formula	system	functional	remark	result
isolated slab with 6 metal-atom layers built from bulk P42/nmc Hf₀.₅Zr₀.₅O₂ in the (101) orientation	indexed on a 3.6 × 3.6 × 5.2 Å cell, Hf and Zr in alternate planes, bare, doped with 1 Sr for Hf and 1 O vacancy per 45 Å² cell, dopants in the outermost cation layer	r²SCAN on r²SCAN+rVV10 geometries	not checked against measurements; the doped film is only metastable	solution energy E_sol referenced to NaCl-type SrO and monoclinic HfO₂ -1.972 eV per Sr; doping-induced shift of the dopant-side vacuum level relative to the far-side vacuum level -0.26 eV
a free-standing (001) film of 6 cation layers cut from polar orthorhombic (Pca21) ZrO2	polar axis c, 1×2 cell, with 2 × (OH⁻ added on the positive face and H⁺ added on the negative face), doped with 1 Sr for Zr and 1 O vacancy per 53 Å² cell, dopants in the outermost cation layer at the polarization's negative face	r²SCAN+rVV10	not checked against measurements	solution energy E_sol referenced to NaCl-type SrO and monoclinic ZrO₂ -1.432 eV per Sr